ordered SnS0.25Se1.75 [P3m1, #156] by r²SCAN+D3(BJ) -> m_h* (harmonic average over directions) 0.556 m₀
HfZrSnTe6 [P3m1] by optB88-vdW -> lowest optical phonon frequency at Γ (imaginary shown as negative) 11.10 cm-1
NbIr3 [P63/mmc, #194] by r²SCAN+rVV10 (remark: doubtful) -> density of states within about 0.2 eV of the Fermi energy 0.329 states/eV per atom
Cs2LiAg3F6 [C2, #5] by HSE06 hybrid DFT -> calculated lowest direct band-gap energy E_dir 3.225 eV
Cs2K2Mg4SbAs3 [I4mm, #107], biaxially strained by +0.75% in the (001) plane by optB88-vdW -> average volume per atom 30.8 Å3/atom
TaMnRh2 [P4/mmm, #123] by BEEF-vdW -> density of states within about 0.2 eV of the Fermi energy 0.831 states/eV per atom, avg. Fermi velocity v_F 3.440 10⁵ m/s, spin polarization ratio near the Fermi energy -32.12 %, maximum site-projected spin moment 3.337 Bohr magnetons
TiAgF6 [P-1, #2] by MVS -> magnetic moment 0.13 μB/atom
LaMg4Ge3 [P4/mmm, #123] by r2SCAN meta-GGA -> incompressibility 61 GPa
BaAuSn [P63/mmc, #194], +1.5% (11-20) biaxial strain, out-of-plane dimension fixed by DFT (PBEsol) -> density of states within about 0.2 eV of the Fermi energy 1.089 states/eV per atom, energy difference ΔE with respect to the unstrained lattice 4.257 meV per atom, average in-plane stress (tensile positive) 1.384 GPa
BaAgZn2Ga [Imm2], at 1 GPa by r2SCAN meta-GGA -> unit-cell edge length a 4.659 Å, b 4.727 Å, lattice parameter c 10.08 Å, crystal density 6.669 g/cm³, average nearest-neighbor distance 2.766 Å, shortest center-to-vertex distance in the Ag coordination polyhedron 2.643 Å
BSeCl [Amm2, #38], uniaxial [010] strain of -1% by HSE06+D3 -> lowest optical phonon frequency at Γ (imaginary shown as negative) 60.14 cm-1
TiTa3Nb4 [P4/mmm, #123] by DFT-LDA -> density of states within about 0.2 eV of the Fermi energy 1.609 states/eV per atom
CsAlMo2O8 [P-3m1, #164] by LC-ωPBE -> calculated band gap 11.30 eV
MoNb4CN4 [P3m1, #156] by r2SCAN meta-GGA -> ρ_ab (phonon-limited, 300 K) 34.22 μΩ·cm, c-axis electron-phonon resistivity at 300 K 851.6 μΩ·cm, electron-phonon coupling parameter 0.322, average distance an electron travels between collisions at 300 K 5.329 nm
BeCd3TeS3 [R3m], on the lattice of BeHg3TeS3 by PBEsol+D3(BJ) -> calculated band gap 1.03 eV
Ba3SrTa2O9 [P-3m1, #164], biaxially strained by -1.2% in the (10-10) plane by HISS (remark: without LO-TO splitting) -> top zone-centre optical mode 883 cm-1
Cd7Se6Te [R3m, #160] by TASK -> calculated lowest direct band-gap energy E_dir 1.255 eV
BN [P-6m2], +1.5% uniaxial strain along [0001], other dimensions held by rVV10 -> lowest optical phonon frequency at Γ (imaginary shown as negative) 43.58 cm-1
LuMg5Pd3Zn3 [Imm2, #44] by HSE06 hybrid DFT -> calculated band gap 0.00 eV
K2CoO2F [P-3m1] by HSE06 hybrid DFT -> E_form -1.69 eV/atom
Ti3ZnC [P63/mmc, #194] by HSE06 hybrid DFT -> lowest optical phonon frequency at Γ (imaginary shown as negative) 140.8 cm-1
Si3C [C2/m, #12], biaxially strained by +1.5% in the (001) plane by HSE06 hybrid DFT -> calculated band gap 0.00 eV
SnPbSeTe [Pmm2, #25] by HSE06 hybrid DFT -> calculated lowest direct band-gap energy E_dir 0.636 eV
PbBr3 [C2/m, #12], +1.12% shear, axes [100] and [010] by r²SCAN+rVV10 (remark: without LO-TO splitting) -> top zone-centre optical mode 231 cm-1